ordered Mg<sub>0.9375</sub>Cd<sub>0.0625</sub> (space group #187); r²SCAN; modulus of rigidity 24 GPa; elastic modulus 60 GPa
CdInAsS (space group #160); r²SCAN+rVV10; modulus of rigidity 23 GPa; elastic modulus 61 GPa
Ca<sub>4</sub>Al<sub>6</sub>O<sub>12</sub>Te (space group #217); r²SCAN; modulus of rigidity 31 GPa; elastic modulus 83 GPa
intermetallic SrIrIn<sub>5</sub> (space group #123); r²SCAN; modulus of rigidity 38 GPa; elastic modulus 94 GPa
Sc<sub>5</sub>SiTe<sub>4</sub> (space group #87); r²SCAN; modulus of rigidity 38 GPa; elastic modulus 96 GPa
intermetallic Fe<sub>5</sub>Al<sub>6</sub> (space group #71); r²SCAN+rVV10; modulus of rigidity 81 GPa; elastic modulus 201 GPa
ordered Cd<sub>0.2</sub>Zn<sub>0.8</sub>Te (space group #82); r²SCAN+rVV10; modulus of rigidity 22 GPa; elastic modulus 58 GPa
Tl<sub>6</sub>TeO<sub>12</sub> (space group #148); r²SCAN+rVV10; modulus of rigidity 45 GPa; elastic modulus 122 GPa
tantalum oxide TaO (space group #221); GGA-PBEsol; modulus of rigidity 180 GPa; elastic modulus 447 GPa
scandium gallium oxide Sc<sub>5</sub>Ga<sub>2</sub>O<sub>2</sub> (space group #74); r²SCAN; modulus of rigidity 47 GPa; elastic modulus 121 GPa
Cu<sub>2</sub>MgSiSeS<sub>3</sub> (space group #31); r²SCAN; modulus of rigidity 29 GPa; elastic modulus 77 GPa
potassium tantalum chloride KTaCl<sub>6</sub> (space group #15); r²SCAN+rVV10; modulus of rigidity 8 GPa; elastic modulus 21 GPa
FeAlSi (space group I4mm); r²SCAN; modulus of rigidity 104 GPa; elastic modulus 257 GPa
Fe8Si (space group C2/m); r²SCAN; modulus of rigidity 80 GPa; elastic modulus 210 GPa
intermetallic HfAu<sub>2</sub>Zn (space group #225); r²SCAN; modulus of rigidity 21 GPa; elastic modulus 61 GPa
calcium dysprosium scandium selenide CaDyScSe<sub>4</sub> (space group #62); r²SCAN; modulus of rigidity 31 GPa; elastic modulus 79 GPa
lanthanum indium telluride La<sub>5</sub>InTe<sub>4</sub> (space group #87); r²SCAN+rVV10; modulus of rigidity 28 GPa; elastic modulus 73 GPa
intermetallic Ca<sub>2</sub>Pd<sub>2</sub>Sn (space group #15); r²SCAN; modulus of rigidity 25 GPa; elastic modulus 65 GPa
intermetallic Ba<sub>2</sub>PdZn (space group #38); r²SCAN+rVV10; modulus of rigidity 11 GPa; elastic modulus 28 GPa
tantalum niobium nitride TaNbN (space group #129); r²SCAN; modulus of rigidity 111 GPa; elastic modulus 294 GPa
NaGeSbTe<sub>3</sub> (space group #156); r²SCAN; modulus of rigidity 21 GPa; elastic modulus 53 GPa
actinium neptunium oxide Ac<sub>6</sub>NpO<sub>12</sub> (space group #148); r²SCAN; modulus of rigidity 48 GPa; elastic modulus 126 GPa
NiAlTeO<sub>6</sub> (space group #7); r²SCAN+U; modulus of rigidity 104 GPa; elastic modulus 266 GPa
CaTaO2N (space group Pmc21); r²SCAN; modulus of rigidity 106 GPa; elastic modulus 263 GPa